Computed values

When intermetallic Ba3ZnAl4 (100) in #59 (Al termination above Ba3ZnAl2) is calculated with r2SCAN, the WF is 2.82 eV.
When the (10-10) surface of Ba6NiPd in P-31c (ending in half a plane of Ba4Ni2 over Ba4Pd) is calculated with r2SCAN, the WF is 2.30 eV.
We ran r2SCAN on intermetallic ScMn6Sn6 (10-10) in #191 (2 Sn termination above 4 Mn) and found that its WF is 4.40 eV.
We ran r2SCAN on the (001) face of barium chromium nitride (BaCrN3) in #11 (N termination above N and Ba) and found that its WF is 2.64 eV.
We ran r2SCAN on the (110) face of magnesium iridium gallium boride (Mg2Ir5GaB2) in #127 (2 Ga termination above MgIr2) and found that its WF is 4.09 eV.
When the (010) surface of Sr5YSe6 in C2/m (ending in 2 Sr over 2 Se) is calculated with r2SCAN+rVV10, the WF is 2.26 eV.
When cubic Heusler Ni2MnGa (111) (half a layer of Ni termination above Ga) is calculated with r2SCAN, the WF is 4.41 eV.
When the (011) face of yttrium nickel carbide (YNiC2) in #38 (half a layer of Y termination above Ni) is calculated with r2SCAN, the WF is 2.44 eV.
We ran r2SCAN on intermetallic NiCu3 (012) in #47 (NiCu3 termination above NiCu3) and found that its WF is 4.94 eV.
We ran r2SCAN on Hf2SnC MAX phase (0001) (Hf termination above C) and found that its WF is 4.67 eV.
We ran r2SCAN on intermetallic TaNb4 (110) in #87 (Nb termination above Nb and Ta) and found that its WF is 3.69 eV.
When the (001) surface of HoRh2Ge2 in I4/mmm (ending in Ge over 2 Rh) is calculated with r2SCAN, the WF is 4.56 eV.
We ran r2SCAN on the (0001) surface of ZrPtAl in P-62m (ending in Zr3Pt over Pt2Al3) and found that its WF is 4.05 eV.
When the (10-10) face of barium gold arsenide (BaAuAs) in #194 (AuAs termination above 2 Ba) is calculated with r2SCAN+rVV10, the WF is 4.49 eV.
When intermetallic Sc2Ni (100) in #227 (Sc termination above 2 Ni) is calculated with r2SCAN, the WF is 3.07 eV.
We ran r2SCAN on the (100) face of chromium arsenide (Cr4As3) in #8 (As termination above Cr and CrAs) and found that its WF is 4.76 eV.